With HSE06+D3, we obtain for rhombohedral InSBr in R3m an ε(0) of 12.2.
Calculations on Al4Sb3As in P-43m with DFT (r2SCAN) yield an ε_elec from r2SCAN of 9.79.
Calculations on a (10-10) slab of hexagonal LiLa₃SiS₇ in P6₃ with DFT (r2SCAN) yield an E_vac − E_VBM of 5.63 eV.
Calculations on hexagonal Ir₃Si₂ in P-6m2 with DFT (r2SCAN) yield a formation energy from the elements of -0.18 eV/atom.
Calculations on a (001) slab of monoclinic NaNi₂AlO₆ in P2/m (no spin) with r2SCAN+U+rVV10 yield a specific surface energy of 0.24 J/m^2.
With r2SCAN+rVV10, we obtain for rhombohedral Cd₂In₂Se₅ in R3m a density of 5.67 g cm⁻³, an E_hull (compound itself excluded from the hull) of 42 meV per atom and a cohesive energy Ec of 3.06 eV/atom.
Calculations on rhombohedral Hf(CN₂)₂ in R-3 with DFT (r2SCAN) yield a density of 4.15 g cm⁻³, an E_hull (compound itself excluded from the hull) of 97 meV per atom and a cohesive energy Ec of 6.37 eV/atom.
With r2SCAN+rVV10, against HSE06's band edges, we obtain for S_Cl in triclinic RbKPbSnBr₂Cl₄ in P-1 a dopant acceptor level above the VBM of 0.48 eV and a deepest defect level measured from the nearest band edge of 0.48 eV.
With r2SCAN+rVV10, we obtain for tetragonal Sr₄MgSiTe₂Se in P4/nmm a shear modulus of 27 GPa and a tensile modulus of 66 GPa.
With r2SCAN+rVV10, we obtain for the (01-18) surface of KY3Te4 in R-3m a specific surface energy of 0.44 J/m^2.
Calculations on Nd3Mn4Sn4 in Immm with DFT (r2SCAN) yield an average volume per atom of 23.8 Å3/atom.
With the study of a defect (r2SCAN, along one configuration coordinate), we obtain for Mn_Fe in triclinic FeGeSi₃₀ in P1 a HR factor of the defect of 2.5 and an acceptor emission bandwidth at RT of 0.17 eV.